First-principles data

At the MACE-MPA-0 (machine-learned potential) level, a neutral Fe-on-Sn antisite in FePd9Sn2 in P4/mmm (24-atom cell, from the pure elements) shows an E_form of 1.9 eV.